Calculated properties

According to MS2, Ca₃W₂N₆ (space group I4/mmm) has a theoretical band gap of 0.00 eV.
At the MACE-MPA-0 (machine-learned potential) level, Sr₂MgAs₂ (space group Cmc2₁) shows a volume of 28.9 Å³ per atom.
According to DFT (LDA), ScTaO₄ (space group I4̄m2) (remark: without LO-TO splitting) has a highest zone-center phonon of 689 cm⁻¹.
At the rVV10 level, AgGaSSe (space group C2/m) shows a bulk modulus of 26 GPa.
At the RS-DDH level, ordered Ba₀.₇₅Ca₀.₂₅Se (space group P4/mmm) shows a theoretical smallest direct gap of 3.174 eV.
According to DFT-r2SCAN, ordered Cd₀.₅Hg₀.₅Te (space group Pmn2₁) has a lowest optical phonon at the zone centre (negative if imaginary) of 18.47 cm⁻¹, a mean lattice thermal conductivity at 300 K of 1.135 W/(m K) and a mean lattice thermal conductivity at 300 K with a single isotope of each element of 1.139 W/(m K).
At the DFT-HSE06 level, BaRuAs (space group P4/nmm) (+2% (001) biaxial strain) (remark: without LO-TO splitting) shows a highest zone-center phonon of 261 cm⁻¹.
At the TASK level, InAlBSb₃ (space group Pmn2₁) shows a hole mass (harmonic mean over directions) of 0.096 m_e.
According to DFT-r2SCAN, LiIrSe2 (space group R-3m) (-3% biaxial strain in the (11-20) plane) (remark: without LO-TO splitting) has a highest zone-center phonon of 243 cm⁻¹.
At the DFT-PBEsol level, SnZn₃TeSe₃ (space group Pm) shows a volume of 25.7 Å³ per atom.
According to DFT-r2SCAN, VPbO₂ (space group R3̄m) has a volume of 14.5 Å³ per atom.
At the DFT-r2SCAN level, Ca4Si2Se7S (space group Pm) (-0.8% biaxial strain in the (100) plane) shows a static dielectric constant of 12.5.
According to PBEsol on HSE06 bands+SOC, B₂PAs (space group P4̄m2) (-2.4% [100] uniaxial strain) (remark: doubtful) has an electron mobility at 300 K (mean over directions) of 833.5 cm²/(V s), an electron mobility at 300 K (along the stress) of 583.6 cm²/(V s), an electron mobility at 300 K (across the stress, on average) of 958.4 cm²/(V s), a hole mobility at 300 K (mean over directions) of 3345 cm²/(V s), a hole mobility at 300 K (along the stress) of 6059 cm²/(V s) and a hole mobility at 300 K (across the stress, on average) of 1988 cm²/(V s).
At the DFT-PBEsol level, In₂Al₃AsBi₄ (space group R3m) (lattice parameters set to In₂Al₃AsSb₄ values) shows a theoretical band gap of 0.00 eV.
At the SevenNet-0 (machine-learned potential) level, Sr₄ZnIn (space group P4/mmm) (+1.2% [001] uniaxial strain) shows a volume of 40.2 Å³ per atom.
According to PBEsol+DMFT, ordered W₀.₃₇₅Mo₀.₆₂₅ (space group Im3̄m) has a largest lasting moment of a d shell in the paramagnet of 0.077 μB, a largest instantaneous moment of a d shell of 1.748 μB and a mass enhancement of the quasiparticles of 1.070.
At the DFT-HSE06 level, Ti₂W (space group Cmcm) shows a formation energy of 0.16 eV per atom.
According to DFT-PBEsol, Ca2AuPd (space group P4/mmm) has a formation energy of -0.69 eV per atom.
At the MACE-MPA-0+D3(BJ) (machine-learned potential) level, HfZr₂Se₃S₃ (space group P1) shows a formation energy of -1.52 eV per atom.
According to SCAN, VW (space group Cmmm) has a volume of 14.3 Å³ per atom.
At the r²SCAN+rVV10 level, ZrReS₂Te₂ (space group P3m1) shows a volume of 23.9 Å³ per atom.
According to DFT-HSE06, La₂IrGaSb (space group P4/mmm) (remark: doubtful: it includes the strain energy of another functional's geometry) has a formation energy of -0.94 eV per atom.
At the DFT-PBEsol level, Ag2B2TeS2Se (space group C2) shows a static dielectric constant of 13.0.
At the DFT-r2SCAN level, Cu₂CdGeSSe₃ (space group Cm) (at 4 gigapascals) shows a volume of 21.1 Å³ per atom.